compound & functional & remark & E_ads (vs. isolated atom, negative = bound) [eV] \\
\hline
Pt/Al(100) (single adatom) & r2SCAN+rVV10 & this method missed its lab check on metal adatoms; the adatom is partly embedded, or the surface buckles under it & -7.855 \\
Ta/Au(111) (single adatom) & RPBE & the same calculation in r2SCAN+rVV10 missed its lab check on metal adatoms; the adatom is metastable, as it's lower once it enters or rearranges the surface & -3.804 \\